Simulation summary

HSE06 ΔSCF on r2SCAN geometries gives Al on Si's site next to As on Si's site in 4H-SiC [P63mc] (4H polytype, charge 0, on the Si site with 4 C at 1.89 to 1.90 Å and the Si site with 4 C at 1.88 to 1.89 Å, atom: Al with 4 C at 1.97 to 1.99 Å, part of the defect) (remark: such values missed their lab check, which had only other elements) a core-level Al 2p binding-energy shift (relative to Al on Si's site at charge -1) of 0.43 eV.

r2SCAN ΔSCF on HSE06 geometries gives an Al atom (bonded to 4 O at 1.74 to 1.79 Å; 2.2 Å from the defect's centre; 0.1 Å into the amorphous InGaZnO4 from the interface) at an O vacancy (charge 0; 0.2 Å into the amorphous InGaZnO4 from the interface) in a stack of a-Al₂O₃/a-InGaZnO₄ stack (remark: atoms' shifts narrowly missed their lab check; one small model of the interface; the frozen core made Al's shifts 12% off in test molecules; the band offset between the layers probably has the wrong sign) a core-level Al 2p binding-energy shift (relative to the mean line inside the amorphous Al2O3 without the defect) of -0.46 eV.

r2SCAN ΔSCF on HSE06 geometries gives an Al atom (bonded to 4 O at 1.85 to 1.93 Å; 1.7 Å from the defect's centre; 4.1 Å into the amorphous Al2O3 from the interface) at an O vacancy (charge 0; 4.4 Å into the amorphous Al2O3 from the interface) in a stack of amorphous Al2O3 on β-Ga2O3(-201) (remark: atoms' shifts narrowly missed their lab check; one small model of the interface; the glass has partly ordered; the frozen core made Al's shifts 12% off in test molecules) a core-level Al 2p binding-energy shift (relative to the same atom without the defect) of -0.74 eV.

r2SCAN ΔSCF predicts that O at the N position neighboring Al at the B position in h-boron nitride (at the measured lattice, charge +1, atom: Al with 3 N at 1.74 to 2.01 Å and 1 O at 1.79 Å, part of the defect) (remark: such values missed their lab check, which had only other elements) has a core-level Al 2p binding-energy shift (relative to Al on B's site at charge 0) of 2.08 eV, an initial-state part of the Al 2p shift (relative to Al on B's site at charge 0) of 2.00 eV and a final-state (screening) part of the Al 2p shift (relative to Al on B's site at charge 0) of 0.08 eV.